[DFT (PBE)] SnReS4 [P2/m] (remark: doubtful: it includes the strain energy of another functional's geometry): heat of formation = -0.23 eV atom⁻¹
[PBE+D3(BJ)] WReS₂Se₂ [P3m1, no. 156]: heat of formation = -0.51 eV atom⁻¹
[revPBE] IrCu [R3̄m, no. 166]: heat of formation = 0.11 eV atom⁻¹
[DFT-LDA] Sc₅InN₆ [C2/m, no. 12] (remark: doubtful: it includes the strain energy of another functional's geometry): heat of formation = -1.97 eV atom⁻¹
[vdW-DF-cx] GeSc₃SbS₇ [P3m1, no. 156] (remark: doubtful: it includes the strain energy of another functional's geometry): heat of formation = -1.48 eV atom⁻¹
[PW91] Na3LiBr4 [P-43m]: heat of formation = -1.69 eV atom⁻¹
[DFT (PBE)] VAg₃ [Pm3̄m, no. 221]: heat of formation = 0.33 eV atom⁻¹
[DFT (PBE)] Nb₃Co₃Ge₂Si [P6̄2m, no. 189] (remark: doubtful: it includes the strain energy of another functional's geometry): heat of formation = -0.48 eV atom⁻¹